Simulation summary

| formula | case | functional | remark | result |
|---|---|---|---|---|
| thermal Mo ALD on Mo(321) (MoO₂(acac)2/purge/H₂/purge) | doses: 10 Pa for 2 s then 100 Pa for 10 s, with 5 s purges, acac: acetylacetonate | a mean-field microkinetic model on optB88-vdW//rev-vdW-DF2 (worse than guessing on published processes) | this model missed its lab check; every site acts as a step edge in the model; the precursor already loosens a ligand as it lands; the model has no sink for the precursor's carbon, so any that stays limits growth; saturation is unsure, as dense layers rebuild the surface; no growth of Mo, with solid C favoured; that may be false, as this functional puts deposition too far uphill | net Mo growth per cycle (200 °C) 0.00 atoms/nm²; net Mo growth per cycle (400 °C) 0.00 atoms/nm² |
| bare Ge(100) slab with p(2×2) dimer buckling | reacted Sn(NMe2)4 (split into C6H18N3Sn (on Ge) and C2H6N (on Ge)), θ = 0.78 nm⁻² | r2SCAN on r2SCAN+rVV10 geometries | other products may be lower | shift of the vacuum level by the adsorbate (relative to the adsorbate-free surface) -0.89 eV |
| interstitial H atom near the interface of a SiO₂ layer on Si(001) | within amorphous SiO₂, 0.4 Å off interface 1, attached to 1 O in charge state q = +1, to 1 Si in charge state q = -1 | HSE | one site in one model; its rebonding leaves an atom further out short of a bond; this method missed its lab check | effective correlation energy U (charge 0) -0.24 eV |
| a 5-atom Sb cluster on bare GaAs(110) | unreacted with the surface | rev-vdW-DF2 | the same calculation in r2SCAN+rVV10 missed its lab check; the flat form isn't level | energy of the heaped or upright form less the flat-lying form -0.19 eV |